Computed values

Crystal & Symmetry & Theory & Result \\
\hline
Ir3CuZn4 & I4/mmm & r²SCAN & lattice parameter a 4.228 Å; c-axis lattice parameter 11.91 Å; density ρ 14.06 g/cc; mean nearest-neighbor separation 2.579 Å; minimum nearest-neighbour distance 2.579 Å \\
MgZr₂Rh & P4mm & r²SCAN & lattice parameter a 3.249 Å; c-axis lattice parameter 7.444 Å \\